| compound | case | functional | remark | electrode/dielectric interfacial bond density, N (electrode) to Hf (oxide) [per nm²] | ⟨d(N-Hf)⟩ for bonds from the electrode to the oxide [Å] | electrode/dielectric interfacial bond density, Ti (electrode) to O (oxide) [per nm²] | ⟨d(Ti-O)⟩ for bonds from the electrode to the oxide [Å] |
|---|---|---|---|---|---|---|---|
| symmetric TiN(001)/a-HfO2/TiN(001) capacitor structure | interface number 2 | r2SCAN | one small model of the interface | 5.2 | 2.23 | 11.2 | 2.20 |